Simulation summary

According to PET-OMAD-S (machine-learned potential), Ga₂SrH₂ in P-3m1, no. 164 has an energy of formation of -0.47 eV/atom.

According to rVV10, PN₂Br₅ in P1, no. 1 has a bulk modulus of 6 GPa.